First-principles data

With r2SCAN with semicore states, we obtain for an O atom (bonded to 3 In at 2.09 to 2.15 Å) in amorphous In-Ga-O with In:Ga = 2:1 (defect-free, quenched sample 1) (remark: such values missed their lab check; a learned potential made the glass) an oxygen-17 quadrupolar coupling C_Q of 5.03 MHz.